Calculated properties

When MoO2Cl2 adsorbed on a full inhibitor layer of hexafluoroacetylacetone (enol) (bound by Hhfac + OH* → C5HO2F6* + H2O; 2.7 per nm²), less one molecule per cell, on amorphous Al2O3 film surface with an areal OH density of 7.2/nm² (lateral cell area 1.11 nm², under 10 Pa of gas) is calculated with transition-state theory on optB88-vdW//r2SCAN+rVV10 (remark: not checked against measurements; one patch of a glass that a learned potential made; the slab has a lower form; with estimated vibrations), the log10 of the equilibrium fractional coverage by the intact molecule, ignoring reactions (400 °C) is -9.8. We ran r2SCAN on HSE06 geometries on Cu on Si's site in Si2N2O (Cmc21) (charge -2, spin 1/2, about C1 symmetry, nucleus: N with 2 Si at 1.65 Å and 1 Cu at 1.96 Å, 1.96 Å from the atom with the most spin) (remark: in a test radical the isotropic part was over 25% off the all-electron value) and found that its isotropic ¹⁴N hyperfine coupling a is 25.8 MHz and its axial ¹⁴N hyperfine coupling b (A∥ = a + 2b) is 4.18 MHz. We ran r2SCAN meta-GGA on gold–aluminum divacancy in AuAl (P2_1/m) (β = 92°) (remark: not checked against measurements; a lower path may exist) and found that its migration volume (across (001)) is -2.8 Å³, its Vineyard attempt frequency (across (001)) is 130 THz and its magnitude of the saddle's imaginary frequency (across (001)) is 1.1 THz. When gaseous IrHCl2⁻ (doublet, anion of: dichlorohydridoiridium) is calculated with ωB97X-D3(BJ), the harmonic wavenumber (mode 1 of 6 in ascending order) is 97 cm-1, the harmonic wavenumber (mode 2 of 6 in ascending order) is 120 cm-1, the harmonic wavenumber (mode 3 of 6 in ascending order) is 333 cm-1, the harmonic wavenumber (mode 4 of 6 in ascending order) is 334 cm-1, the harmonic wavenumber (mode 5 of 6 in ascending order) is 504 cm-1 and the harmonic wavenumber (mode 6 of 6 in ascending order) is 2440 cm-1. When an oxygen vacancy defect paired with a tin-on-gallium substitution (Vac_O–Sn_Ga) in InGaZnO4 (P2/m) (cation-ordered cell, O site with 2 Ga + 2 Zn neighbours and average bond length 1.99 Å, M = 1 μB at charge +2, M = 0 μB at charge +1) is calculated with HISS (remark: one charge is never the lowest (negative U); the pair isn't bound at some charges), the mass-weighted displacement ΔQ between the charge states (+2/+1) is 4.10 amu^½ Å and the largest displacement of an atom between the charge states (+2/+1) is 0.25 Å. We ran ωB97M-V//ωB97X-D3(BJ) on gaseous MoHCl2 (name: dichlorohydridomolybdenum) and found that its ground-state spin multiplicity is 4. When the gas-phase reaction HfCpCl3 + Si(OH)2(OSiH3)2 → Hf(OSi(OH)(OSiH3)2)CpCl2 + HCl (second reactant: a molecular model of a geminal silanol; surface modeled: silica) is calculated with PW6B95-D3(BJ)//ωB97X-D3(BJ) (remark: not checked against measurements), the reaction enthalpy at 298 K is -12.2 kJ/mol. When the gas-phase formation of Mo(SiH3)F4 and HF from MoF5 and SiH4 by silylation is calculated with transition-state theory with Eckart tunneling on PBE0-D3(BJ)//ωB97X-D3(BJ) (remark: not checked against measurements), the log10 of the rate constant in cm³ molecule⁻¹ s⁻¹ (100 °C, high-pressure limit) is -30.8, the log10 of the rate constant in cm³ molecule⁻¹ s⁻¹ (200 °C, high-pressure limit) is -27.1, the log10 of the rate constant in cm³ molecule⁻¹ s⁻¹ (300 °C, high-pressure limit) is -24.6 and the log10 of the rate constant in cm³ molecule⁻¹ s⁻¹ (400 °C, high-pressure limit) is -22.9. When Ta(NtBu)(NEt2)3 adsorbed on Si(100)-(2×1), with one OH and one H on each dimer, and every OH on the same side of the row (undissociated, 0.42 molecules/nm²) is calculated with r2SCAN+rVV10 (remark: at best metastable, as a reacted form is lower in r2SCAN+rVV10), the net Bader charge on the adsorbate is 0.05 e and the vacuum level shift on adsorption is -0.32 eV. When one Sb atom on a free-standing graphene membrane with a F-terminated nanopore made by removing one six-membered ring, with 6 rim atoms bearing one F each is calculated with HSE06+rVV10 on r2SCAN+rVV10 geometries (remark: the same calculation in r2SCAN+rVV10 missed its lab check; a lower state that displaces an atom of the sheet isn't counted; a site away from the opening is lower), the binding energy (at its deepest site, against the free atom, positive if bound) is 0.12 eV and the energy relative to an adatom on the pristine sheet (at its deepest site) is 0.07 eV. We ran PBEsol on HSE06 geometries on a vacancy of Si next to interstitial H in 4H-SiC (P63mc) (4H polytype, charge 0, spin 3/2, on the hexagonal site of Si, about C3v symmetry, nucleus: Si with 4 C at 1.84 to 1.89 Å, 1.84 Å from the atom with the most spin, mean of 6 alike) (remark: a state with opposed spins is lower; not HSE06's ground state) and found that its net spin on the atom (in its Voronoi cell) is 0.015 electrons. When an In atom (bonded to 6 O at 2.09 to 2.48 Å) in indium zinc oxide (amorphous, 1 In per 1 Zn) (sample 2, generated by quenching, no defect introduced) is calculated with LAK on r2SCAN geometries (remark: such values missed their lab check, which had only other elements; a learned potential made the glass), the quadrupole coupling C_Q of ¹¹⁵In is 318 MHz. We ran r2SCAN ΔSCF on r2SCAN+rVV10 geometries on a C atom (in CH3; bonded to 3 H, and to 3 Ru of the surface) of reacted AlHMe2 (split into CH4Al (on O and Ru) and CH3 (on Ru)) on Ru(0001) slab with an ordered (2×2) overlayer of O adatoms in threefold hcp positions (¼ monolayer) (adsorbate coverage of 0.99 per nm²) (remark: its lab check passed, but had no case like this; other products may be lower) and found that its core-level C 1s binding energy (from the Fermi level, calibrated to one measured line) is 283.88 eV. When aluminum in the core of the Σ = 19 (116)[1-10] symmetric tilt CSL boundary in bcc molybdenum (solute coverage 1.63 atoms/nm²) is calculated with r2SCAN meta-GGA (remark: this method missed its lab check), the segregation energy from its most stable site in bulk Mo (negative if bound) (most stable site) is -0.67 eV. When an isolated pair of neutral Li and Cs atoms (lowest electronic state found, spin-unrestricted) is calculated with scalar-relativistic ωB97M-V (remark: unlike r2SCAN's), the net number of unpaired spins (0.125 Å apart) is 0.00, the net number of unpaired spins (0.4 Å apart) is 0.00, the net number of unpaired spins (0.9 Å apart) is 0.00, the net number of unpaired spins (1 Å apart) is 0.00, the net number of unpaired spins (1.1 Å apart) is 0.00 and the net number of unpaired spins (1.2 Å apart) is 0.00. When an indium vacancy defect paired with an arsenic vacancy defect (Vac_In–Vac_As) in CuAu-I ordered In0.5Ga0.5As (P-4m2) (ordered alloy, ground-state structure in each charge state) is calculated with r2SCAN meta-GGA (remark: not checked against measurements), the lowest principal value of the elastic dipole (positive if it expands the crystal) (charge 0) is -7.1 eV, the middle principal value of the elastic dipole (positive if it expands the crystal) (charge 0) is -2.0 eV and the highest principal value of the elastic dipole (positive if it expands the crystal) (charge 0) is 0.8 eV. When the wet-chemical oxidation of the silicon–germanium bond in SiH2(GeH3)–GeH3 (SiGe cluster model) by aqueous peracetic acid (one-step oxidation pathway at c_etchant = 1 M, model with 3 additional explicit H₂O) is calculated with r2SCAN-D4/SMD//B3LYP-D4 (remark: this method missed its lab check; ωB97M-V's barriers for Ge and SiGe are far above those from measured etch rates), the Gibbs energy barrier at 25 °C (largest rise from the reactants or any minimum reached first) is 76.8 kJ/mol and the log10 of the Eyring rate per bond in s⁻¹ (25 °C, 1 mol/L of etchant) is -0.7. We ran scalar-relativistic CCSD(T) on a pair of neutral N and Tl atoms in vacuum (lowest electronic state found, relative to the separated-atom limit) (remark: not checked against measurements) and found that its interaction energy (0.5 Å apart) is 903.9 eV, its interaction energy (0.6 Å apart) is 503.2 eV and its interaction energy (0.7 Å apart) is 289.6 eV. When the post-reaction complex for the gas-phase ligand metathesis VCl4 + Al(CH3)3 → V(CH3)Cl3 + Al(CH3)2Cl (spin multiplicity 2) is calculated with r2SCAN-D4//ωB97X-D3(BJ) (remark: not checked against measurements), the enthalpy at 298 K relative to the separated reactants is -102.3 kJ/mol. When a neutral P atom on Si's site in clean Si(001)-2×1, with its top two layers of Ge (2.36 nm² cell) is calculated with r2SCAN+rVV10, the mean length of the P atom's bonds to the host (in the third atomic layer (between the dimer rows)) is 2.38 Å, the mean length of the P atom's bonds to the host (in the third atomic layer (under a dimer row)) is 2.34 Å, the mean length of the P atom's bonds to the host (in the fourth atomic layer (between the dimer rows)) is 2.35 Å, the mean length of the P atom's bonds to the host (in the fourth atomic layer (under a dimer row)) is 2.32 Å, the mean length of the P atom's bonds to the host (in the sixth atomic layer) is 2.34 Å and the mean length of the P atom's bonds to the host (in the ninth atomic layer) is 2.34 Å. We ran rev-vdW-DF2//r2SCAN+rVV10 on MeSH adsorbed on amorphous HfO2 with 6.7 OH per nm² (undissociated, 0.84 molecules/nm²) (remark: not checked against measurements; one small patch, and a learned potential made the glass) and found that its adsorption energy (negative if bound) is -0.75 eV. We ran r2SCAN+rVV10//rev-vdW-DF2 on the reaction Ni(dmap)* → Ni* + dmap* on Ni/Si-terminated NiSi(111) (dmap: 1-dimethylamino-2-propoxide) (remark: this method puts whole depositions too far uphill) and found that its reaction energy (each species adsorbed separately) is 0.39 eV. When the etch step (*Ge)Si(OH)3 + H2O(g) → *GeH + Si(OH)4(g) (H2O breaking the last Si-Ge back bond; once the site has reacted with 2 H2O) on H-terminated Si0.5Ge0.5(100)-(2×1) with one H per dimer atom (initial d(Si-O) = 1.63, 1.64, 1.64 Å and d(Si-Ge) = 2.39 Å at the reacting Si, 2.39 Å bond broken, cell area 1.22 nm²) is calculated with RPBE//r2SCAN+rVV10 (remark: not checked against measurements; one random arrangement of the alloy), the adsorption energy before reaction (negative if bound) is -0.16 eV. We ran ωB97M-V//r2SCAN+rVV10 on the reaction Sn* + 4 F* + 4 Sn(acac)2(g) → Sn vacancy + Sn(acac)4(g) + 4 SnF(acac)(g) at a top Sn atom (originally bonded to 6 F) on SnF4(001) (1.65 nm² cell) (remark: r2SCAN+rVV10 missed its lab check on which materials etch) and found that its overall reaction energy per atom removed is 3.76 eV.